Calculated properties

| formula | symmetry | system | functional | remark | result |
|---|---|---|---|---|---|
| the reaction CCCC* → CCC* + C* on Si-terminated MnP-type RhSi(011) (axes b < a < c) | - | - | harmonic transition-state theory on rev-vdW-DF2 | this method missed its lab check on barriers | log10 k$_{fwd}$ (s⁻¹) at 200 °C -9.4; log10 k$_{fwd}$ (s⁻¹) at 300 °C -5.6; log10 k$_{fwd}$ (s⁻¹) at 400 °C -2.9; log10 of the reverse rate constant in s⁻¹ at 300 °C, per site at unit coverages 5.3 |
| c-BP | - | titanium replacing boron | DD-RSH-CAM | this method missed its lab check on levels | ZPL (h⁺ capture at q = 0) 1.18 eV; relaxation energy for hole capture in charge state 0 0.25 eV; avg. phonon energy (h⁺ capture at q = 0) 40 meV; lower bound to the Huang-Rhys S factor for hole capture at a centre in charge state 0 6.3; classical barrier height E$_{b}$ for nonradiative h⁺ capture at q = 0 0.86 eV; luminescence band maximum for radiative capture of a hole by the defect with charge 0 0.93 eV |
| cluster of 5 Ru atoms on Ir(111) | - | energetically preferred 3D or upright adsorption geometry | r2SCAN+rVV10 | - | closest Ru···Ru contact within the cluster 2.39 Å; minimum distance to surface Ir atoms 2.49 Å; Bader net charge on the supported cluster (positive = electron-deficient) 0.83 e; cluster net spin magnetic moment from Hirshfeld analysis 2.7 μ_B; E$_{adh}$ (vs. isolated cluster at its as-adsorbed geometry, positive if bound) 12.80 eV |
| gas-phase dissociative electron attachment e⁻ + Ru(acac)2(CO)2 → Ru(acac)2(CO)⁻ + CO | - | acac: acetylacetonato | B2GP-PLYP-D3(BJ)//ωB97X-D3(BJ) | not checked against measurements | 0 K thermochemical threshold energy 0.61 eV |
| SiH2Cl adsorbed on Si-terminated tetragonal MoSi2(112) precovered with 4.0 N(CH3)2 per nm² | - | lateral cell area: 1.24 nm² | optB88-vdW//rev-vdW-DF2 | the same calculation in rev-vdW-DF2 missed its lab check on clean surfaces; an adsorbed state may be short-lived | weakening of adsorption relative to the clean surface (positive if weaker) 0.41 eV |
| amorphous mixed oxide of indium, gallium and zinc in the atomic proportions 2:2:1 | - | In atom (neighbours O at 2.12, 2.13, 2.13, 2.14, 2.34 and 2.61 Å; nearest metal Ga at 3.18 Å), melt-quench model no. 1, without defects | r2SCAN ΔSCF | not checked against measurements; a learned potential made the glass | In 3d core-level shift (CLS) from the mean In binding energy in the pristine film 0.22 eV |
| a-In-Zn-O (cation ratio In:Zn = 1:5) | - | O atom (bonded to 2 In and 2 Zn; 2.99 Å from the defect) at an O vacancy holding one H (charge -1; as H on metal; the missing O was bonded to 3 In; nearest metals In at 2.1 Å, In at 2.1 Å, In at 2.3 Å, In at 3.5 Å and Zn at 3.5 Å) | DFT (r2SCAN) | not checked against measurements; a learned potential made the glass; it may ionize in a larger cell; metals trap two of the electrons, and in HSE06 such forms are almost never as stable as charge +1; without the cell's charged background, about 0.2 eV higher per unit of positive charge; with the core hole its sign may differ | initial-state O 1s core-level binding energy shift relative to the O average in the defect-free film 0.40 eV; O 1s binding energy shift in the initial-state approximation, relative to the same atom without the defect 0.02 eV |
| tetragonal (P42/nmc) phase of HfO$_{2}$ with cation-site Al on 6.25% of cation sites and anion-site F on 3.12% of anion sites | - | zero external stress, random alloy modelled by one Hf$_{30}$Al$_{2}$O$_{62}$F$_{2}$ SQS | DFT (r2SCAN) | not checked against measurements; the tetragonal cell is distorted, and is tetragonal only on average; the cell is held, and may deform if free; the atoms moved further after the cell was relaxed, which leaves some stress | mean optical dielectric constant 4.56 |
| amorphous InGaZnO4 | - | H atom (neighbours Zn at 1.65 Å (which has 3 O), Zn at 1.82 Å (3 O); nearest O at 2.68 and 2.74 Å) at an O vacancy holding one H (charge 0; as H on metal; the missing O was bonded to 1 In and 3 Zn; nearest metals Zn at 1.7 Å, Zn at 1.9 Å, Zn at 2.6 Å, In at 2.7 Å and Ga at 3.2 Å) | HSE06 on r2SCAN geometries | a learned potential made the glass; this form is never the stable one in HSE06 | site-projected s spin magnetisation (PAW sphere) 0.001 electrons |
| uncovered (111) face of copper | - | S atom (bonded to H and C, and to Cu of the surface) of intact adsorbed PhSH, surface concentration Γ = 1.14 nm⁻² | RPBE ΔSCF on r2SCAN+rVV10 geometries | its lab check passed, but had no case like this | binding energy E$_{b}$ of the sulfur 2p3/2 level with respect to the Fermi energy after calibration to one experimental line 163.95 eV |
| the fourth transition state in the aqueous cleavage of the Ga-O bond of Ga(OH)2(H2O)-OGa(OH)2(H2O) (a cluster model of Ga2O3) by HO2⁻ (keeping its O-O bond) | - | 3 further explicit waters, etchant at 1 mol/L, a path on which the metal first binds the new group; at this point: Ga-O breaks | B3LYP-D4/C-PCM | - | Ga–O distance to the leaving group 2.701 Å; magnitude of the imaginary frequency ν‡ 81 1/cm |
| Ba$_{2}$HfO$_{4}$ in the Ruddlesden-Popper structure | - | film orientation: (001), biaxial strain: 0%, SG: I4/mmm | DFT (LDA) | not checked against measurements | strain energy referenced to the fully relaxed, stress-free cell 0.0 meV per formula unit; mean of the two in-plane principal stresses (tension taken as positive) 0.0 GPa |
| process WO$_{2}$H$_{2}$(g) + e⁻ → WO$_{2}$H(g) + H⁺(g) + 2e⁻ | - | - | PBE0-D3(BJ)//ωB97X-D3(BJ) | not checked against measurements | 0 K thermochemical threshold energy 16.98 eV |
| the reaction Ru(dmbd)* → Ru(CH3C(CH)C(CH2)CH3)* + H* on Ru(10-11) | - | dmbd: 2,3-dimethylbutadiene | harmonic transition-state theory on RPBE//rev-vdW-DF2 | - | log10 k$_{fwd}$ (s⁻¹) at 200 °C 7.6; log10 k$_{fwd}$ (s⁻¹) at 300 °C 8.5; log10 k$_{fwd}$ (s⁻¹) at 400 °C 9.2; log10 of the reverse rate constant in s⁻¹ at 300 °C, per site at unit coverages 4.9 |
| CaF$_{2}$ | Fm-3m, #225 | boron replacing fluorine | DD-RSH-CAM | this charge state isn't settled | shortest B–F bond length, q = 0 1.56 Å; magnitude of the B displacement from its lattice site for defect charge 0 0.59 Å; shortest B–Ca bond length, q = -1 2.45 Å; magnitude of the B displacement from its lattice site for defect charge -1 0.00 Å; shortest B–Ca bond length, q = -2 2.36 Å; magnitude of the B displacement from its lattice site for defect charge -2 0.46 Å |
| interfacial C in the Cu(111)/Ta-TaN(0001) coincidence interface (Ta-terminated TaN, WC structure type) | - | areal solute density 1/0.66 nm⁻², commensurate 4:3 surface cells, θ = 30°, ε(TaN) = -0.6%, -0.6% | DFT-PBEsol | the same calculation in r2SCAN missed its lab check; an idealized interface, with no sites tried inside the TaN; the two sides sheared, so it depends on the coverage; the conductor would break within itself first | ΔW$_{sep}$ per solute atom (Rice-Wang), solute on the Cu fracture surface, negative for embrittlement 1.67 eV |
| loss of one H atom from adsorbed N$_{2}$H$_{4}$ to the Mo(110) surface, leaving NH$_{2}$NH* and H*, at a CH$_{2}$CHCH$_{2}$ precoverage of 2.7 per nm² | - | lateral cell area: 1.12 nm² | harmonic transition-state theory on RPBE//rev-vdW-DF2 | any barrier to entering the layer is left out | log10 of the reactive sticking coefficient at 300 °C, neglecting site blocking by the layer -6.3 |
| Si(100)-(2×1):H (one H on each dimer atom) after adsorbing 1.7 HCl per nm² | - | A = 1.18 nm² per surface cell | r2SCAN+rVV10 | a rebuilt layer, which a real surface needn't reach; this method missed its lab check on level shifts | vacuum potential energy step change from the unmodified surface, relative to the deep-slab potential 0.38 eV |
| β-Si3N4(0001) with 6.0 OH and 6.0 NH per nm² | - | reaction O-[C4H12NSi]* + Ru(EtCp)2 → O-Ru(EtCp)* + [C4H12NSi]EtCp (Ru(EtCp)2 = bis(ethylcyclopentadienyl)ruthenium) at a full inhibitor layer of bis(dimethylamino)dimethylsilane (bound by SiMe2(NMe2)2 + H* → SiC4H12N* + C2H7N; 2.0 per nm²), less one molecule per cell,, 1.50 nm² cell, gas at 10 Pa | transition-state theory on rev-vdW-DF2//r2SCAN+rVV10 | not checked against measurements; from a constrained structure, not a true saddle; the slab has a lower form; with estimated vibrations | log10 of the first-order rate constant for reaction of the adsorbed species, in s⁻¹, at 250 °C -45.4 |
| CuAu-ordered AlAs$_{2}$Ga | P-4m2, #115 | sodium replacing gallium, ordered alloy, chemical potentials referenced to the elemental phases | rev-vdW-DF2 with HSE06 band edges | not checked against measurements | energy of defect formation with the Fermi level at the gap centre 1.93 eV; defect charge state q (E$_{F}$ at midgap) -2 e |
| a regular Al-O bond near the interface of Al2O3 on Ga-terminated GaAs(001) | - | 1.2 Å into the amorphous Al2O3 from interface 1, the upper cation-terminated (001) face of GaAs against Al2O3, total charge 0, reaction: Al-O + H2 → Al-H + H-O | r2SCAN + harmonic transition-state theory | one path at one site in one model; only H's modes are counted, with one too many at the saddle; no tunnelling; not checked against measurements | deuterium kinetic isotope effect (k$_{H}$/k$_{D}$) on the forward rate constant at 125 °C 0.8; deuterium kinetic isotope effect (k$_{H}$/k$_{D}$) on the forward rate constant at 400 °C 1.0; reverse H/D kinetic isotope effect at 125 °C 1.4; reverse H/D kinetic isotope effect at 400 °C 1.1 |
| dissociation of CF$_{3}$I into CF$_{2}$I and F in the gas phase | - | - | B2GP-PLYP-D3(BJ)//ωB97X-D3(BJ) | not checked against measurements | BDE at 0 K 5.01 eV |
| α-quartz O$_{2}$Si | P3$_{2}$21, #154 | boron replacing silicon, charge +1, spin 1, about C2 symmetry, nucleus: Si with 4 O at 1.60 to 1.66 Å, 3.55 Å from the atom with the most spin, mean of 2 alike | DD-PBE0 on HSE06 geometries | a lower, rearranged state exists; HSE06, which gave the structure, may spread the hole too far | spin density integrated over the atom's Voronoi cell 0.001 electrons |
| reaction Ta(CH$_{3}$)$_{3}$Cl$_{2}$* + AlI$_{3}$* → Ta(CH$_{3}$)$_{3}$Cl* + AlClI$_{3}$* on the Al-terminated Al$_{3}$Ta(110) surface | - | - | harmonic transition-state theory on RPBE//rev-vdW-DF2 | an adsorbed state has a lower form, perhaps behind a barrier; no saddle was found on the path; further bonds break past the saddle | lg(k$_{f}$/s⁻¹) at 200 °C, site-normalised, unit coverages 7.2; lg(k$_{f}$/s⁻¹) at 300 °C, site-normalised, unit coverages 8.6; lg(k$_{f}$/s⁻¹) at 400 °C, site-normalised, unit coverages 9.6 |
| bare GaAs(110) | - | O atom (bonded to H and C) of intact adsorbed acetic acid, coverage 0.74 per nm² | r2SCAN on r2SCAN+rVV10 geometries | less sure, as electrons probably drifted into a level that the hole pulls down | final-state Bader charge of O, including the core-hole charge -0.73 e; increase in the adsorbate's Bader electron population with the core hole (an overestimate of the charge transfer) 0.34 |
| the gas-phase dissociative ionization e⁻ + Ru(allyl)Cl(CO)3 → Ru(allyl)(CO)3⁺ + Cl + 2 e⁻ | - | - | ωB97M-V//ωB97X-D3(BJ) | not checked against measurements | 0 K thermochemical threshold energy 10.18 eV |
| unsupported 3-cation-layer Hf$_{0.5}$Zr$_{0.5}$O$_{2}$ (001) slab cleaved from the tetragonal P42/nmc phase | - | orientation given in the axes of a 3.6 × 3.6 × 5.2 Å cell, Hf planes alternating with Zr planes, both faces clean | one-shot HSE06 on r2SCAN+rVV10 orbitals and geometries | not checked against measurements | surface energy (mean of both faces) 1.3 J m-2; energy with respect to the bulk monoclinic (P21/c) phase 794.3 meV per cation; ΔE$_{bulk}$ of the parent phase relative to the m-phase (P21/c) 125.5 meV per cation |
| 16-formula-unit anatase TiO$_{2}$ cell containing 1 Sc_Ti and 1 F_O | - | energetically preferred among the configurations studied, mechanically free, space group No. 25 (Pmm2) | r2SCAN+rVV10 | not checked against measurements | calculated E$_{g}$ 2.6 eV |
| gaseous PtI4 | - | name: platinum tetraiodide | B2GP-PLYP-D3(BJ)//ωB97X-D3(BJ) | not checked against measurements | first adiabatic ionization energy (cation relaxes to a rearranged structure) 8.38 eV; EA (adiabatic) 4.14 eV |
| (110) surface of germanium with every outermost atom terminated by a single hydrogen atom | - | etch step (*Ge)(*GeH)2GeH + H2O(g) → (*Ge)(*GeH)GeH(OH) + *GeH2 (H2O breaking the Ge-Ge chain bond), 1.36 nm² slab model | transition-state theory on HSE06-D3(BJ)//r2SCAN+rVV10 with a ωB97M-V cluster correction | r2SCAN+rVV10 missed its lab check on barriers | decadic logarithm of the barrier-crossing frequency per vacant site in s⁻¹ from the gas at 1 Torr and 25 °C -27.9; decadic logarithm of the barrier-crossing frequency per vacant site in s⁻¹ from the gas at 1 Torr and 250 °C -14.9; decadic logarithm of the barrier-crossing frequency per vacant site in s⁻¹ from the gas at 1 Torr and 600 °C -7.8; log10 k (k in s⁻¹, reaction from the adsorbed state, 25 °C) -21.4 |
| an isolated pair of neutral C and Ge atoms | - | lowest electronic state found, relative to the separate atoms | scalar-relativistic ωB97M-V | not checked against measurements | V(r = 0.9 Å) 47.15 eV; V(r = 1 Å) 28.34 eV; V(r = 1.1 Å) 16.11 eV; V(r = 1.2 Å) 8.201 eV; V(r = 1.3 Å) 3.235 eV; V(r = 1.4 Å) 0.263 eV |
| SiHN(C(CH$_{3}$)(NCH$_{3}$))(CH$_{3}$)_ad → Me-amd_ad + SiH_ad at the (100) surface of Ni$_{2}$Si (δ phase, Ni-terminated, b < a < c) | - | Me-amd: N,N'-dimethylacetamidinate | harmonic transition-state theory on rev-vdW-DF2 | this method missed its lab check on barriers | log10 k$_{fwd}$ (s⁻¹) at 200 °C 5.2; log10 k$_{fwd}$ (s⁻¹) at 300 °C 6.5; log10 k$_{fwd}$ (s⁻¹) at 400 °C 7.5; log10 of the reverse rate constant in s⁻¹ at 300 °C, per site at unit coverages 8.6 |